First-principles data

When Ta_6 on clean Ti-terminated TiN(111) (unreacted with the surface) is calculated with r²SCAN+rVV10 (remark: this method missed its lab check; a larger cell may hold a lower, longer shape; the slab's magnetism may be an artefact), the energy of the heaped or upright form less the flat-lying form is -0.40 eV.